Calculated properties

Compound  System  Theory  Mean length of the bonds involved in the stretch [Å]
α-cristobalite SiO2(101) with 4.9 single silanols per nm²  band of the Hf-N stretch of N bonded to two C and Hf (mixed with the rock of CH3 bonded to C; one mode per cell) at the reacting site before the step O-Hf(NEtMe)(OH)2* + H2O → O-Hf(OH)3* + HNEtMe (earlier: Hf(NEtMe)4 binds at O-H and loses NEtMe as HNEtMe, then H2O replaces the grafted group's NEtMe with OH, releasing HNEtMe (twice)), 1.6 nm² cell  rev-vdW-DF2  2.016